Formula  Symmetry  Method  Ce 5d orbital occupancy per atom  Ce 4f orbital occupancy per atom  Normalized first moment of the occupied Ce 4f projected density of states about the VBM [eV]  Cu 3d orbital occupancy per atom  Normalized first moment of the occupied Cu 3d projected density of states about the VBM [eV]  S 3p orbital occupancy per atom
CuCeRaS₃  Cmcm, #63  r2SCAN+rVV10  1.9  1.3  -0.31  9.7  -2.84  4.9